Calculations on the Nb-Pt compound NbPt7 (space group Fm-3m) with GFN1-xTB (tight binding) (remark: without LO-TO splitting) yield a highest-frequency Γ mode without LO–TO splitting of 160 1/cm. With SevenNet-l3i5 (machine-learned potential), we obtain for Ba4Ti3Se10 (barium titanium selenide) (space group I4/mmm) (remark: without LO-TO splitting) a highest-frequency Γ mode without LO–TO splitting of 235 1/cm. Calculations on the W-Ni-Ag compound WNi4Ag3 (space group I4/mmm) with PBEsol (remark: without LO-TO splitting) yield a highest-frequency Γ mode without LO–TO splitting of 250 1/cm. Calculations on HgNaN3O6 (space group R3) with MACE-MPA-0 (machine-learned potential) (remark: without LO-TO splitting) yield a highest-frequency Γ mode without LO–TO splitting of 1408 1/cm. With LDA, we obtain for the Mn-Co-Pt compound Mn4Co3Pt (space group P4/mmm) (remark: without LO-TO splitting) a highest-frequency Γ mode without LO–TO splitting of 318 1/cm. Calculations on BiVSe4 (bismuth vanadium selenide) (space group Pnna) with SevenNet-l3i5 (machine-learned potential) (remark: without LO-TO splitting) yield a highest-frequency Γ mode without LO–TO splitting of 237 1/cm. Calculations on FeRh2In3 (space group P4/mmm) with PBEsol (remark: not the ground state; without LO-TO splitting) yield a highest-frequency Γ mode without LO–TO splitting of 201 1/cm. With PET-MAD-S 1.6 (machine-learned potential), we obtain for the Pd-Ga compound Pd2Ga (space group I4/mcm) (remark: without LO-TO splitting) a highest-frequency Γ mode without LO–TO splitting of 272 1/cm. Calculations on HgZn3STe3 (space group R3m) with PET-MAD-S 1.6 (machine-learned potential) (remark: without LO-TO splitting) yield a highest-frequency Γ mode without LO–TO splitting of 295 1/cm. Calculations on As4S2TeSeCl4 (space group Cm) with PET-OMat-S+D3(BJ) (machine-learned potential) (remark: doubtful: it relaxed to a cell whose proportions differ from the given one's by over 8%; without LO-TO splitting) yield a highest-frequency Γ mode without LO–TO splitting of 330 1/cm. With PBEsol, we obtain for the Mn-Fe-Ni compound MnFe2Ni (space group P4/mmm) (remark: doubtful; without LO-TO splitting) a highest-frequency Γ mode without LO–TO splitting of 283 1/cm. With SevenNet-l3i5 (machine-learned potential), we obtain for KInCl3 (potassium indium chloride) (space group R-3) (remark: without LO-TO splitting) a highest-frequency Γ mode without LO–TO splitting of 246 1/cm. With PET-OMat-S (machine-learned potential), we obtain for the W-Mo compound WMo6 (space group C2/m) (remark: without LO-TO splitting) a highest-frequency Γ mode without LO–TO splitting of 246 1/cm. With PET-OMat-S (machine-learned potential), we obtain for the Co-Cu-In compound Co4CuIn5 (space group P4/mmm) (remark: without LO-TO splitting) a highest-frequency Γ mode without LO–TO splitting of 190 1/cm. Calculations on the La-Pt-Ga compound LaPt2Ga (space group P6_3/mmc) with SevenNet-0 (machine-learned potential) (remark: without LO-TO splitting) yield a highest-frequency Γ mode without LO–TO splitting of 167 1/cm. With CHGNet 0.3.0 (machine-learned potential), we obtain for AlB2-type HfB2 (space group P6/mmm) (+3% [0001] uniaxial strain, lateral dimensions fixed) (remark: without LO-TO splitting) a highest-frequency Γ mode without LO–TO splitting of 629 1/cm.